Within PBEsol+DMFT, cobalt-site iron in magnesium cobalt phosphide (MgCo2P2) [No. 139] (substituted fraction x = 1/10) is found to have a highest long-lived on-site d-electron moment in the paramagnetic (PM) phase of 0.224 μ_B and a largest equal-time local magnetic moment of any d shell of 1.642 μ_B.
barium niobium oxide (Ba2Nb5O9) [No. 123] was studied in PBEsol+DMFT, where its highest long-lived on-site d-electron moment in the paramagnetic (PM) phase equals 0.174 μ_B and its largest equal-time local magnetic moment of any d shell equals 1.551 μ_B.
CaCuO2 [P4/mmm] was studied in PBEsol+DMFT, where its highest long-lived on-site d-electron moment in the paramagnetic (PM) phase equals 0.219 μ_B and its largest equal-time local magnetic moment of any d shell equals 0.788 μ_B.
The (110) facet of Fe5Pt4Pd intermetallic [No. 123] (3.8 Å slab) was studied in PBEsol+DMFT, where its highest long-lived on-site d-electron moment in the paramagnetic (PM) phase equals 2.901 μ_B and its largest equal-time local magnetic moment of any d shell equals 3.014 μ_B.
Within PBEsol+DMFT, the (110) facet of Cr5Ir intermetallic [No. 123] (6.0 Å slab) is found to have a highest long-lived on-site d-electron moment in the paramagnetic (PM) phase of 1.246 μ_B, a largest equal-time local magnetic moment of any d shell of 2.474 μ_B and a quasiparticle mass renormalization of 1.666.
Heusler MnCo2Sn was studied in PBEsol+DMFT, where its highest long-lived on-site d-electron moment in the paramagnetic (PM) phase equals 3.513 μ_B and its largest equal-time local magnetic moment of any d shell equals 3.669 μ_B.
CoPd2 intermetallic [No. 139] was studied in PBEsol+DMFT, where its highest long-lived on-site d-electron moment in the paramagnetic (PM) phase equals 1.890 μ_B and its largest equal-time local magnetic moment of any d shell equals 2.003 μ_B.
NaSrCuF6 [P312] was studied in PBEsol+DMFT, where its highest long-lived on-site d-electron moment in the paramagnetic (PM) phase equals 1.794 μ_B and its largest equal-time local magnetic moment of any d shell equals 1.842 μ_B.
Within PBEsol+DMFT, hafnium cobalt boride (Hf2Co6B) [No. 123] is found to have a highest long-lived on-site d-electron moment in the paramagnetic (PM) phase of 0.317 μ_B and a largest equal-time local magnetic moment of any d shell of 1.446 μ_B.
Within PBEsol+DMFT, a neutral platinum-on-cobalt antisite in Sc2Co3Pt intermetallic [No. 166] (supercell of 24 atoms) is found to have a highest long-lived on-site d-electron moment in the paramagnetic (PM) phase of 0.348 μ_B and a largest equal-time local magnetic moment of any d shell of 1.479 μ_B.
Within PBEsol+DMFT, Co8Pt intermetallic [No. 139] is found to have a highest long-lived on-site d-electron moment in the paramagnetic (PM) phase of 0.768 μ_B, a largest equal-time local magnetic moment of any d shell of 1.624 μ_B and a quasiparticle mass renormalization of 2.203.
Fe5Ga3 intermetallic [No. 65] was studied in PBEsol+DMFT, where its highest long-lived on-site d-electron moment in the paramagnetic (PM) phase equals 1.889 μ_B and its largest equal-time local magnetic moment of any d shell equals 2.388 μ_B.
Nickel-site vanadium in rhombohedral LaNiO3 (doped with 12.5% vanadium) was studied in PBEsol+DMFT, where its highest long-lived on-site d-electron moment in the paramagnetic (PM) phase equals 1.590 μ_B and its largest equal-time local magnetic moment of any d shell equals 1.741 μ_B.
Within PBEsol+DMFT, RhNiCuZn intermetallic [No. 216] is found to have a highest long-lived on-site d-electron moment in the paramagnetic (PM) phase of 0.323 μ_B and a largest equal-time local magnetic moment of any d shell of 1.077 μ_B.
Within PBEsol+DMFT, potassium rhodium telluride (KRhTe2) [No. 164] is found to have a highest long-lived on-site d-electron moment in the paramagnetic (PM) phase of 0.037 μ_B and a largest equal-time local magnetic moment of any d shell of 1.132 μ_B.
Nickel-site vanadium in tetrataenite (NiFe) (doped with 12.5% vanadium) was studied in PBEsol+DMFT, where its highest long-lived on-site d-electron moment in the paramagnetic (PM) phase equals 1.951 μ_B and its largest equal-time local magnetic moment of any d shell equals 2.437 μ_B.
Fe6CoPt2Ni intermetallic [No. 99] was studied in PBEsol+DMFT, where its highest long-lived on-site d-electron moment in the paramagnetic (PM) phase equals 2.617 μ_B and its largest equal-time local magnetic moment of any d shell equals 2.835 μ_B.
Within PBEsol+DMFT, a (100)-cut slab of Rh6CoPt2 intermetallic (thickness: approx. 11 Å, indexing: ordered cell) is found to have a highest long-lived on-site d-electron moment in the paramagnetic (PM) phase of 1.205 μ_B, a largest equal-time local magnetic moment of any d shell of 1.799 μ_B and a quasiparticle mass renormalization of 1.610.
Within PBEsol+DMFT, titanium-site sodium in calcium titanium oxide (CaTi2O4) [No. 63] (substituted fraction x = 1/12) is found to have a highest long-lived on-site d-electron moment in the paramagnetic (PM) phase of 0.558 μ_B and a largest equal-time local magnetic moment of any d shell of 1.389 μ_B.
Manganese-site zinc in Na3Mn2SbO6 [No. 12] (substituted fraction x = 1/6) was studied in PBEsol+DMFT, where its highest long-lived on-site d-electron moment in the paramagnetic (PM) phase equals 4.855 μ_B and its largest equal-time local magnetic moment of any d shell equals 4.869 μ_B.
The (11-20) surface of NiAgCu2 [R3m] (3.9 Å film) was studied in PBEsol+DMFT, where its highest long-lived on-site d-electron moment in the paramagnetic (PM) phase equals 0.661 μ_B, its largest equal-time local magnetic moment of any d shell equals 1.018 μ_B and its quasiparticle mass renormalization equals 2.850.
Within PBEsol+DMFT, a neutral sulfur monovacancy (next to 2 Pt and 1 V) in vanadium platinum sulfide (VPtS4) [No. 12] (supercell of 36 atoms) is found to have a highest long-lived on-site d-electron moment in the paramagnetic (PM) phase of 1.007 μ_B and a largest equal-time local magnetic moment of any d shell of 2.014 μ_B.
Cr substituting for Al in FeAl [Pm-3m] (1 in 16) was studied in PBEsol+DMFT, where its highest long-lived on-site d-electron moment in the paramagnetic (PM) phase equals 0.508 μ_B and its largest equal-time local magnetic moment of any d shell equals 1.880 μ_B.
Within PBEsol+DMFT, the (001) facet of Cr2Rh3Pt4 intermetallic [No. 12] (7.6 Å slab) (remark: not the ground state) is found to have a highest long-lived on-site d-electron moment in the paramagnetic (PM) phase of 3.397 μ_B and a largest equal-time local magnetic moment of any d shell of 3.692 μ_B.
Within PBEsol+DMFT, a neutral Ca vacancy (site 2 of 2) in Ca2RuAgO6 [R3] (40-atom cell) is found to have a highest long-lived on-site d-electron moment in the paramagnetic (PM) phase of 0.866 μ_B and a largest equal-time local magnetic moment of any d shell of 1.831 μ_B.
Within PBEsol+DMFT, the (010) surface of Ag2MnCr2S6 [C2/m] (10.2 Å film) is found to have a highest long-lived on-site d-electron moment in the paramagnetic (PM) phase of 3.274 μ_B and a largest equal-time local magnetic moment of any d shell of 3.486 μ_B.
Within PBEsol+DMFT, Cs2MnCl4Br2 [No. 139] is found to have a highest long-lived on-site d-electron moment in the paramagnetic (PM) phase of 3.256 μ_B and a largest equal-time local magnetic moment of any d shell of 3.467 μ_B.
Within PBEsol+DMFT, Mn5FeC2 [Pmn21] is found to have a highest long-lived on-site d-electron moment in the paramagnetic (PM) phase of 0.568 μ_B, a largest equal-time local magnetic moment of any d shell of 2.054 μ_B and a quasiparticle mass renormalization of 1.566.
Within PBEsol+DMFT, manganese-site chromium in scandium manganese titanium oxide (Sc2MnTiO6) [No. 146] (substituted fraction x = 1/4) is found to have a highest long-lived on-site d-electron moment in the paramagnetic (PM) phase of 4.784 μ_B and a largest equal-time local magnetic moment of any d shell of 4.806 μ_B.
Within PBEsol+DMFT, a (001)-cut slab of manganese silicide (MnSi2) (around 15 Å in thickness) is found to have a highest long-lived on-site d-electron moment in the paramagnetic (PM) phase of 0.888 μ_B, a largest equal-time local magnetic moment of any d shell of 2.001 μ_B and a quasiparticle mass renormalization of 2.503.
Within PBEsol+DMFT, the (100) facet of Ti7Rh intermetallic [No. 71] (4.6 Å slab) is found to have a highest long-lived on-site d-electron moment in the paramagnetic (PM) phase of 0.480 μ_B, a largest equal-time local magnetic moment of any d shell of 1.767 μ_B and a quasiparticle mass renormalization of 1.343.
Within PBEsol+DMFT, a (100) film of Co3Ga (about 7 Å thick, with Al for the outermost Ga) is found to have a highest long-lived on-site d-electron moment in the paramagnetic (PM) phase of 1.401 μ_B, a largest equal-time local magnetic moment of any d shell of 1.789 μ_B and a quasiparticle mass renormalization of 3.076.